Crystal & Symmetry & System & Method & Result \\
\hline
NaLaTi2O6 & I-42m & -1.5% uniaxial strain along [001] & SevenNet-0 (machine-learned potential) & energy relative to the unstrained cell 2.142 meV/atom; uniaxial stress, positive in tension -3.944 GPa \\
cristobalite-like boron orthophosphate & - & under uniaxial strain of +1% in the [100] direction & DFT (r2SCAN) & energy relative to the unstrained cell 0.143 meV/atom; uniaxial stress, positive in tension 1.239 GPa \\
α-CsCl & Pm-3m & -1.5% biaxial strain in the (111) plane & PET-MAD-S 1.6 (machine-learned potential) & energy relative to the unstrained cell 2.312 meV/atom; mean in-plane stress, positive in tension -0.612 GPa \\
RuCoNi2Si8 & P2/m & -2.4% biaxial strain in the (001) plane & PET-OMat-S (machine-learned potential) & energy relative to the unstrained cell 7.032 meV/atom; mean in-plane stress, positive in tension -3.269 GPa \\
rock-salt MgS & Fm-3m & +1.5% biaxial strain in the (001) plane & MACE-MPA-0 (machine-learned potential) & energy relative to the unstrained cell 3.332 meV/atom; mean in-plane stress, positive in tension 1.933 GPa \\
Hf3Zr2C2N3 & Cm & +3% biaxial strain in the (100) plane & PET-OMAD-S (machine-learned potential) & energy relative to the unstrained cell 29.84 meV/atom; mean in-plane stress, positive in tension 12.90 GPa \\
CdHgZnSe$_{3}$ & Imm2 & under uniaxial strain of -2.25% in the [100] direction, other dimensions fixed & MACE-MPA-0 (machine-learned potential) & energy relative to the unstrained cell 3.187 meV/atom; uniaxial stress, positive in tension -1.633 GPa \\
CdSnTe$_{3}$ & R3m & under uniaxial strain of +4.5% in the [1-100] direction, other dimensions fixed & PET-OMat-S (machine-learned potential) & energy relative to the unstrained cell 6.677 meV/atom; uniaxial stress, positive in tension 1.110 GPa \\
Cu$_{6}$InSn & P4/mmm & biaxial ε$_{∥}$ = -1%, (001) plane & PET-OMAD-S (machine-learned potential) & energy relative to the unstrained cell 0.972 meV/atom; mean in-plane stress, positive in tension -1.167 GPa \\
Ba$_{4}$HfZr$_{3}$O$_{12}$ & Im-3m & biaxial ε$_{∥}$ = -2%, (001) plane & PET-OMAD-S (machine-learned potential) & energy relative to the unstrained cell 13.52 meV/atom; mean in-plane stress, positive in tension -7.761 GPa \\
Hf$_{2}$S$_{2}$SeTe & - & nanosheet, biaxial in-plane strain ε = -1.2% & DFT (PBE) & energy relative to the unstrained cell 3.336 meV/atom; mean in-plane stress, positive in tension -1.032 N/m \\
Ni$_{3}$In$_{2}$Bi$_{2}$ & C2/m & biaxial ε$_{∥}$ = +1.5%, (100) plane & CHGNet 0.3.0 (machine-learned potential) & energy relative to the unstrained cell 1.631 meV/atom; mean in-plane stress, positive in tension 0.794 GPa \\
Ru$_{3}$Rh$_{2}$NiAl$_{6}$ & Immm & applied [001]–[100] shear of +1.5% & SevenNet-l3i5 (machine-learned potential) & energy relative to the unstrained cell 0.586 meV/atom; shear stress 0.941 GPa \\
alpha-PbO2-type titania & - & under uniaxial strain of -1.5% in the [001] direction, other dimensions fixed & DFT (LDA) & energy relative to the unstrained cell 3.040 meV/atom; uniaxial stress, positive in tension -5.967 GPa \\
Bi$_{2}$Sb$_{4}$Te$_{9}$ & P-3m1 & biaxial ε$_{∥}$ = -3%, (0001) plane & PET-MAD-S 1.6+D3(BJ) (machine-learned potential) & energy relative to the unstrained cell 12.07 meV/atom; mean in-plane stress, positive in tension -2.026 GPa \\
Sn$_{2}$Si$_{3}$C$_{5}$ & Cm & under uniaxial strain of +2.4% in the [010] direction, other dimensions fixed & DFT (PBE) & energy relative to the unstrained cell 7.776 meV/atom; uniaxial stress, positive in tension 8.282 GPa \\